Calculated properties

Crystal & Symmetry & Functional & Incompressibility [GPa] \\
\hline
hexagonal Hf$_{3}$N & P6$_{3}$22, No. 182 & PET-OMat-S (machine-learned potential) & 140 \\